DFT results

With DD-PBE0, we obtain for two H at a single O vacancy site in amorphous In Zn oxide with In and Zn in the atomic ratio 1:3 (remark: a learned potential made the glass; not checked against measurements) a standard deviation over sites of the reaction energy per H of filling the vacancy from H2 gas (charge 0 when empty and 0 when filled, Fermi level at the conduction band minimum) of 0.24 eV and a standard deviation over sites of the reaction energy per H of filling the vacancy from H2 gas (charge +2 when empty and 0 when filled, Fermi level at the conduction band minimum) of 0.34 eV. With a collision-limit estimate on PBE0-D3(BJ), we obtain for the gas-phase reaction Ga(guan) → Ga + guan (guan: N,N'-diisopropyl-2-dimethylamidoguanidinato) (remark: not checked against measurements) a log10 of an upper bound on the high-pressure rate constant in s⁻¹ (200 °C) of -21.7, a log10 of an upper bound on the high-pressure rate constant in s⁻¹ (300 °C) of -14.9 and a log10 of an upper bound on the high-pressure rate constant in s⁻¹ (400 °C) of -10.1. With r2SCAN+rVV10, we obtain for a surface Ge atom (bonded to 3 Ge, and to Hf of the adsorbate; 0.3 Å below the adsorbate-free surface's top heavy atom) beside the adsorbed product of the step HfCl4 → HfCl3* + Cl* on bare Ge(100) in the p(2×2) buckled-dimer reconstruction (adsorption density 0.78 nm⁻²) (remark: the product may have lower forms) a shortest bond length Ge-Ge of 2.46 Å, a longest bond length Ge-Ge of 2.56 Å and a bond length Ge-Hf (to the adsorbate) of 2.63 Å. Calculations on the etch step (*O)2SiF2 + HF(g) → (*O)SiF3 + *OH (HF breaking the Si-O back bond) on α-quartz SiO2(0001) with 9.7 F per nm² (1.44 nm² cell) with rev-vdW-DF2//r2SCAN+rVV10 (remark: not checked against measurements) yield an adsorption energy before reaction (negative if bound) of -0.23 eV, a reaction energy (from the separated reactants to the product) of 0.00 eV and a reaction energy (from the separated reactants to the product, at the best site found) of -0.32 eV.